Calculated properties

Compound & Space group & Case & Functional & Remark & Result \\
\hline
silicon-rich amorphous SiN:H containing 13 at.% hydrogen (modeled as Si$_{52}$N$_{56}$H$_{16}$) & - & reaction Si-Si + NH3 → Si-NH2 + H-Si of one molecule with one Si-Si bond, single Si–Si bond (2.43 Å) chosen for a low TS energy, attacked Si with 3 N and 1 Si neighbours, leaving Si with 1 H, 2 N and 1 Si neighbours at angles of 106°, 110° and 117° to the bond & r²SCAN on r²SCAN+rVV10 geometries & not checked against measurements; the glass is a bond-switching model & energy of the pre-reaction complex relative to the gas-phase molecule and the bare glass -0.11 eV \\
BAs & F-43m & under a constant hydrostatic tension of 2 GPa, in tension along [111], other stresses relaxed, stress and strain counted from the hydrostatic state & DFT (r2SCAN) & - & strain enthalpy at 1% tensile strain 1.4 meV per atom; strain enthalpy at 2.5% tensile strain 8.5 meV per atom; strain enthalpy at 5% tensile strain 32.4 meV per atom; strain enthalpy at 7.5% tensile strain 69.0 meV per atom; strain enthalpy at 10% tensile strain 115.3 meV per atom; strain enthalpy at 12.5% tensile strain 168.1 meV per atom \\
amorphous Ga-Zn oxide (Ga:Zn = 1:2) & - & O atom (of a hydroxyl; neighbours Ga at 1.94 Å (which has 3 O), Ga at 1.99 Å (5 O); H at 0.974 Å; 0.97 Å from the defect) at interstitial H (charge -1; as a hydroxyl; nearest metals Ga at 2.3 Å, Ga at 2.5 Å, Ga at 2.5 Å, Zn at 3.0 Å and Zn at 3.5 Å) & HSE06 ΔSCF on r²SCAN geometries & a learned potential made the glass; metals trap two of the electrons, and in HSE06 such forms are almost never as stable as charge +1; without the cell's charged background, about 0.2 eV higher per unit of positive charge & O 1s core-level shift (CLS) from the mean O binding energy in the pristine film 0.68 eV \\
fluorinated wurtzite ZnO (10$\bar{1}$0) surface with an F coverage of 11.9 nm⁻² & - & ligand transfer F* + SiI(CH3)3 → I* + SiF(CH3)3, which hands I to a top Zn atom (originally bonded to 4 F and 1 O), surface unit cell of 1.34 nm² & r²SCAN+rVV10 & not checked against measurements; the surface is metastable, as it has a lower form & binding energy of the reactant on the surface before reaction (negative if bound) -0.84 eV; energy of the separated products relative to the separated reactants -1.33 eV; ΔE$_{rxn}$ (separated reactants → adsorbed products, before desorption) -1.91 eV; reaction energy of the product desorption step 0.58 eV \\
TiO$_2$ in the rutile structure with Ti partially replaced by Y and V (1 and 1, respectively, in 16 formula units) & - & lowest-energy configuration found, zero stress, space group P1 & r²SCAN+rVV10 & not checked against measurements; the rutile cell can't hold a distortion that may lower it & effective coordination number (ECN) of vanadium 4.6; max. V displacement from ideal site 0.23 Å; average length of the bonds to yttrium 2.189 Å; min. Y bond length 2.157 Å; effective coordination number (ECN) of yttrium 6; max. Y displacement from ideal site 0.14 Å \\
BCl$_3$ on the clean WC(0001) surface, W-terminated & - & molecularly adsorbed at 1.14 per nm² & rev-vdW-DF2 & the same calculation in r2SCAN+rVV10 missed its lab check; at best metastable, as a reacted form is lower in r2SCAN+rVV10 & adsorption energy, defined as E(adsorbate/surface) − E(surface) − E(free adsorbate) -2.20 eV \\
gaseous MgMe & - & name: methylmagnesium & binary-encounter-Bethe (BEB) theory on Hartree-Fock orbitals with an ωB97M-V threshold & this method missed its lab check & maximum of the total ionization cross section σ$_{ion}$(E) for electron collisions 7.15 Å² \\
gaseous Si(nPr)(OMe) & - & name: methoxo(propyl)silicon & binary-encounter-Bethe (BEB) theory on G0W0 levels//ωB97X-D3(BJ) & not checked against measurements & ionization rate constant K$_{iz}$ for Maxwellian electrons at T$_e$ = 2 eV 6.1e-16 m³/s; ionization rate constant K$_{iz}$ for Maxwellian electrons at T$_e$ = 3 eV 4.2e-15 m³/s; ionization rate constant K$_{iz}$ for Maxwellian electrons at T$_e$ = 5 eV 2.5e-14 m³/s; ionization rate constant K$_{iz}$ for Maxwellian electrons at T$_e$ = 10 eV 1.3e-13 m³/s \\